DFT results

Formula & Space group & Case & Method & Result \\
\hline
Ba3Fe2Ge4O14 & C2 & (100) surface, ending in half a plane of BaFe2 over 2 O & r2SCAN+U & outer atoms move out from slab middle (Ba) -0.17 Å \\
BaSn(AsO4)2(001) surface & C2/m & half a layer of Ba termination above O & r2SCAN meta-GGA & outer atoms move out from slab middle (Ba) -0.34 Å \\
BiS2(001) surface & P21 & Bi termination above S & r2SCAN+rVV10 & outer atoms move out from slab middle (Bi) -0.41 Å \\
Sr2SnS5(100) surface & P21212 & half a layer of Sr2S2 termination above S & r2SCAN meta-GGA & outer atoms move out from slab middle (S) -0.02 Å; outer atoms move out from slab middle (Sr) -0.41 Å \\
Tl6SCl4(100) surface & P4/mnc & half a layer of Tl2S termination above Tl & r2SCAN+rVV10 & outer atoms move out from slab middle (Tl) -0.04 Å; outer atoms move out from slab middle (S) -0.06 Å \\
beta-NaFeO2-type MgSnN2(010) surface & - & MgSnN2 termination above MgSnN2, pattern: 2 of 2 that end so & r2SCAN meta-GGA & outer atoms move out from slab middle (N) -0.02 Å; outer atoms move out from slab middle (Sn) -0.18 Å; outer atoms move out from slab middle (Mg) -0.12 Å \\
Mg2NbRh3(10-12) surface & P-3m1 & Mg2NbRh3 termination above Mg2NbRh3 & r2SCAN meta-GGA & outer atoms move out from slab middle (Mg) 0.26 Å; outer atoms move out from slab middle (Nb) -0.17 Å \\
Fe3Co4Ga(101) surface & P4/mmm & half a layer of Fe termination above 2 Co & r2SCAN meta-GGA & outer atoms move out from slab middle (Fe) -0.19 Å \\
SrS & Pm-3m & (211) surface, ending in SrS over SrS & r2SCAN meta-GGA & outer atoms move out from slab middle (Sr) -0.19 Å; outer atoms move out from slab middle (S) -0.01 Å \\
NiCu(10-11) surface & P63/mmc & half a layer of Cu termination above Ni & r2SCAN meta-GGA & outer atoms move out from slab middle (Cu) -0.12 Å \\
ScZr5N6 & C2/m & (001) surface, ending in half a plane of ScZr2 over 3 N & r2SCAN meta-GGA & outer atoms move out from slab middle (Sc) -0.20 Å; outer atoms move out from slab middle (Zr) -0.27 Å \\
BaGa2O4(130) surface & Cmc21 & O (out of GaO) termination above Ga (out of GaO) and Ba & r2SCAN meta-GGA & outer atoms move out from slab middle (O) -0.91 Å \\
K2Te(110) surface & Fm-3m & half a layer of K2Te termination above K2Te & r2SCAN+rVV10 & outer atoms move out from slab middle (Te) -0.12 Å; outer atoms move out from slab middle (K) -0.03 Å \\
V2Te9(11-1) surface & C2/c & Te termination above Te and Te & r2SCAN+rVV10 & outer atoms move out from slab middle (Te) 0.02 Å \\
Nb2O3 & C2/c & (100) surface, ending in O over Nb & r2SCAN meta-GGA & outer atoms move out from slab middle (O) -0.02 Å \\
ZrNiGe(001) surface & Pnma & Ni termination above Ge & r2SCAN meta-GGA & outer atoms move out from slab middle (Ni) -0.29 Å \\
Sc3Se4(110) surface & Cmmm & half a layer of Sc termination above 2 Se & r2SCAN meta-GGA & outer atoms move out from slab middle (Sc) -0.55 Å \\
Mg5Rh2(10-11) surface & P63/mmc & half a layer of Mg termination above Mg and 2 Rh & r2SCAN meta-GGA & outer atoms move out from slab middle (Mg) 0.18 Å \\
LiSCN(011) surface & Pnma & S termination above Li & r2SCAN meta-GGA & outer atoms move out from slab middle (S) 0.13 Å \\
Ti3O2 & R-3c & (10-11) surface, ending in Ti over O, Ti and O & r2SCAN meta-GGA & outer atoms move out from slab middle (Ti) -0.21 Å \\
YCoGa & Pnma & (101) surface, ending in Y over YGa & r2SCAN meta-GGA & outer atoms move out from slab middle (Y) -0.10 Å \\
ZrCuGa(10-10) surface & P63/mmc & CuGa termination above 2 Zr & r2SCAN meta-GGA & outer atoms move out from slab middle (Cu) -0.03 Å; outer atoms move out from slab middle (Ga) 0.04 Å \\
SnS & Cmc21 & (130) surface, ending in S over Sn & r2SCAN+rVV10 & outer atoms move out from slab middle (S) -0.04 Å \\
Cu & R-3m & (01-12) surface, ending in half a plane of Cu over Cu and Cu & r2SCAN meta-GGA & outer atoms move out from slab middle (Cu) -0.14 Å \\